First-principles data

DFT-r2SCAN gives Li3Ni2SbO6 (space group C2/m) a formation energy per atom of -1.76 eV atom⁻¹.
DFT-HSE06 gives Li2Al2SeSCl4 (space group P-1) a theoretical minimum vertical gap between the valence and conduction bands of 4.55 eV.
r2SCAN+rVV10 predicts that lanthanum iodide (LaI9) (space group R-3c) has a magnetic moment of 0.00 μ_B/atom.
r2SCAN+rVV10 gives Ca2Bi intermetallic (space group I4/mmm) a magnetic moment of 0.00 μ_B/atom.